Calculated properties

Nb₂O₄V (Pbcn) by r2SCAN+DMFT at 600 K with no U on the anions → photon energy at which an insulator's DMFT absorption coefficient reaches 5 μm⁻¹ 1.7 eV, α_sol (200 nm insulator film, DMFT) 49 %, α(633 nm) from DMFT 10.5 per μm, DMFT reflectance at 633 nm 31 %, E_g (paramagnetic, DMFT optics) 1.6 eV